When ScTiNiSi<sub>2</sub> (C2/m, monoclinic) is calculated with DFT-r2SCAN, the absorption of a small sphere in water (400 to 700 nm) is 15 μm²/μm³ and the absorption of a small sphere in water (700 to 1350 nm) is 5.8 μm²/μm³.

When MgScZr<sub>2</sub>N<sub>4</sub> (Imma, orthorhombic) is calculated with DFT-r2SCAN, the absorption of a small sphere in water (400 to 700 nm) is 3.5 μm²/μm³ and the absorption of a small sphere in water (700 to 1350 nm) is 32 μm²/μm³.

We ran DFT-r2SCAN on LaY<sub>5</sub>In<sub>6</sub> (Immm, orthorhombic) and found that its absorption of a small sphere in water (400 to 700 nm) is 15 μm²/μm³ and its absorption of a small sphere in water (700 to 1350 nm) is 3.7 μm²/μm³.

When SrCu<sub>2</sub>Ga (Pmmn, orthorhombic) is calculated with DFT-r2SCAN, the absorption of a small sphere in water (400 to 700 nm) is 37 μm²/μm³ and the absorption of a small sphere in water (700 to 1350 nm) is 3.6 μm²/μm³.

We ran DFT-r2SCAN on SrCuAu4Al2 (R-3m) and found that its absorption of a small sphere in water (400 to 700 nm) is 24 μm²/μm³ and its absorption of a small sphere in water (700 to 1350 nm) is 2.4 μm²/μm³.

We ran DFT-r2SCAN on Mg3Au2In3 (P-62m) and found that its absorption of a small sphere in water (400 to 700 nm) is 8.3 μm²/μm³ and its absorption of a small sphere in water (700 to 1350 nm) is 1.6 μm²/μm³.

We ran DFT-r2SCAN on Y2CuGa3 (P3m1) and found that its absorption of a small sphere in water (400 to 700 nm) is 14 μm²/μm³ and its absorption of a small sphere in water (700 to 1350 nm) is 4.1 μm²/μm³.

We ran DFT-r2SCAN on SrPdGaGe<sub>2</sub> (I-4m2, tetragonal) and found that its absorption of a small sphere in water (400 to 700 nm) is 15 μm²/μm³ and its absorption of a small sphere in water (700 to 1350 nm) is 6.1 μm²/μm³.

We ran DFT-r2SCAN on YCoIr (Imma, orthorhombic) and found that its absorption of a small sphere in water (400 to 700 nm) is 13 μm²/μm³ and its absorption of a small sphere in water (700 to 1350 nm) is 4.1 μm²/μm³.

When Pd<sub>2</sub>Cu<sub>2</sub>Au<sub>7</sub> (Immm, orthorhombic) is calculated with DFT-r2SCAN, the absorption of a small sphere in water (400 to 700 nm) is 23 μm²/μm³ and the absorption of a small sphere in water (700 to 1350 nm) is 5.6 μm²/μm³.

We ran DFT-r2SCAN on HfCuZn<sub>4</sub> (P4/mmm, tetragonal) and found that its absorption of a small sphere in water (400 to 700 nm) is 15 μm²/μm³ and its absorption of a small sphere in water (700 to 1350 nm) is 4.4 μm²/μm³.

We ran DFT-r2SCAN on Ni5As4 (C2/m) and found that its absorption of a small sphere in water (400 to 700 nm) is 19 μm²/μm³ and its absorption of a small sphere in water (700 to 1350 nm) is 4.8 μm²/μm³.